DFT results

Q: What does r2SCAN give for Mn4As3 in C2/m, #12?
A: The C44 is 28.5 GPa, the C55 is 41.7 GPa, the C66 is 34.4 GPa, the C15 is -10.2 GPa, the C25 is 3.3 GPa and the C35 is 0.4 GPa.